Within r2SCAN, Ti<sub>6</sub>Fe<sub>7</sub>Zn<sub>5</sub> (P-3m1) is found to have a density of 6.70 g/cm³, an energy above competing phases of 28 meV/atom, a cohesive energy of 4.01 eV/atom and a states at Fermi level of 0.56 per eV per atom.

Within r2SCAN, a (10-13)-oriented WRe<sub>3</sub>C<sub>2</sub> surface (P-6m2) is found to have a surface energy of 3.90 J/m².

Within r2SCAN, ScMo<sub>3</sub>Mn<sub>2</sub>Ru<sub>6</sub>Ga<sub>4</sub> (R-3m) is found to have a formation energy of -0.29 eV per atom.

Within r2SCAN, Sr<sub>4</sub>ScV<sub>3</sub>O<sub>12</sub> (Im-3m) is found to have a volume of 11.8 Å³ per atom.

Within r2SCAN, Ca<sub>3</sub>O<sub>2</sub> (P4/nmm) is found to have a formation energy of -2.53 eV per atom.

Within r2SCAN+U, MnSbO(BO<sub>3</sub>) (Pnma) is found to have a density of 4.50 g/cm³ and an energy above competing phases of 38 meV/atom.

AgTiF<sub>6</sub> (P4/m) was studied in r2SCAN+rVV10, where its magnetic moment equals 0.00 μB per atom.

Within r2SCANh, CuMg<sub>4</sub>V<sub>2</sub>O<sub>10</sub> (C2) is found to have a magnetic moment of 0.00 μB per atom.

Within r2SCAN, the (01-18) surface of NaMgScTe3 (R3m) is found to have a surface energy of 0.37 J/m².

Within r2SCAN, TaCo<sub>4</sub>Ge<sub>4</sub> (P2<sub>1</sub>) is found to have a magnetic moment of 0.01 μB per atom.

Hf<sub>2</sub>NbFe (P3m1) was studied in r2SCAN (remark: the magnetic order is undecided), where its largest atomic moment equals 2.49 μB, its magnetisation equals 0.28 T, its size of the spin polarisation at Fermi level equals 1 % and its lead of parallel spins over the best other order equals 0.0 meV per magnetic atom.

Within r2SCAN, Mn<sub>4</sub>GaSb (P-6m2) is found to have a density of 7.13 g/cm³, an energy above competing phases of 101 meV/atom, a cohesive energy of 3.14 eV/atom and a states at Fermi level of 0.35 per eV per atom.